Calculated properties

formula & system & theory & remark & reaction energy relative to isolated adsorbed species, without coadsorbate interactions [eV] \\
\hline
OCHC(C)CHO* dissociation into CCCHO* and HCO* on Ir(100) & - & optB88-vdW//rev-vdW-DF2 & not checked against measurements & 0.04 \\
reaction Rh(EtCp)(chd)* → Rh(cyclo[CH2CHCHCHCHCH])(EtCp)* + H* on Rh(100) & chd: 1,3-cyclohexadiene & optB88-vdW//rev-vdW-DF2 & this method puts whole depositions too far uphill; an adsorbate's ring lies on the surface, and has nearly left its metal & -3.29 \\
the reaction Ru(dmbd)(CO)3* + O* → Ru(CH3C(CH)C(CH2)CH3)(CO)3* + OH* on Ru(10-15) & dmbd: 2,3-dimethylbutadiene & optB88-vdW//rev-vdW-DF2 & this method puts whole depositions too far uphill & -0.26 \\
reaction HfCp2(NH)* + H* → HfCp(NH)* + CpH* on Hf/N-terminated HfN(100) & - & optB88-vdW//rev-vdW-DF2 & this method puts whole depositions too far uphill; an adsorbate's ring lies on the surface, and has nearly left its metal & 0.36 \\
decomposition of surface-bound HCN to surface-bound CN and hydrogen adatom on Pt(111) & - & rev-vdW-DF2 & not checked against measurements & 0.10 \\
reaction cyclo[C(CCH2)CCHCHCH]* → cyclo[CCCHCHCH]* + CH2C* on Co/Si-terminated CoSi2(110) & - & rev-vdW-DF2 & not checked against measurements; the surface itself rearranges & 0.45 \\
reaction Cu(dmap)* → Cu(CH3N(CH3)CH2C(CH3)O)* + H* on Al/Cu-terminated θ-CuAl2(101) & dmap: 1-dimethylamino-2-propoxide & RPBE//rev-vdW-DF2 & this method puts whole depositions too far uphill & 1.02 \\